r2SCAN+D3(BJ) run on MoAg2 [Immm] finished: electronic DOS in a window of about ±0.2 eV centered on the Fermi energy = 0.646 states/eV per atom, mean Fermi velocity ⟨vF⟩ = 4.628 10⁵ m/s, spin polarisation near the Fermi level = 45.48 %
r2SCAN+rVV10 run on CoIr3 [Pm-3m], +2.4% (001) biaxial strain finished: mean atomic volume = 13.7 Å³/atom
PET-OMAD-S (machine-learned potential) run on HfTaAl [P6_3/mmc] finished: isotropic shear modulus μ (Hill approximation) = 60.56 GPa, polycrystalline Young's modulus (Hill) = 158.1 GPa, C11 = 226.5 GPa, C12 = 130.1 GPa, C13 = 44.25 GPa, C33 = 327.6 GPa
PBEsol run on CaPdAgSi2 [I-4m2] finished: electronic DOS in a window of about ±0.2 eV centered on the Fermi energy = 0.432 states/eV per atom, isotropic shear modulus μ (Hill approximation) = 45.09 GPa, polycrystalline Young's modulus (Hill) = 118.4 GPa, C11 = 162.9 GPa, C12 = 53.37 GPa, C13 = 87.69 GPa
rSCAN run on CoCu4Al7 [Cmm2], at 8 GPa finished: electronic DOS in a window of about ±0.4 eV centered on the Fermi energy = 0.357 states/eV per atom
PBEsol run on MgLuNi4 [F-43m] finished: mean atomic volume = 13.4 Å³/atom
SOGGA run on Ba2SiO2S2 [P2_1/m] finished: calculated minimum direct band gap = 3.118 eV
HSE06 run on Au3Cu [Pmmn] finished: bulk modulus B0 = 140 GPa
vdW-DF3-opt2 run on BaSrHfS4 [Cmmm] (remark: doubtful) finished: mh* (harmonic average over directions) = 0.840 m_0
optB86b-vdW run on ScIr2Ga [Fm-3m] finished: mean atomic volume = 15.1 Å³/atom
HSE06+D3 run on C16H8N2 [P-1] finished: electron effective mass = 2.15 m_0
PBEsol+D3(BJ) run on α-CF4 [C2/c], at 1 GPa finished: calculated minimum direct band gap = 10.63 eV
MACE-MPA-0 (machine-learned potential) run on BaYPdNiO5 [P4mm], at 7.5 GPa finished: mean atomic volume = 12.8 Å³/atom
PBEsol run on Si2CGe [Pmc2_1], -1% (100) biaxial strain finished: electronic DOS in a window of about ±0.2 eV centered on the Fermi energy = 0.070 states/eV per atom, strain energy per atom = 2.738 meV atom⁻¹, mean in-plane normal stress in the tension-positive convention = -2.997 GPa
MACE-MPA-0 (machine-learned potential) run on Ca2NbBiO6 [R3] finished: formation energy = -2.63 eV atom⁻¹
PBEsol run on LiAg4 [Immm] finished: Debye temperature ΘD from the average sound velocity = 227.4 K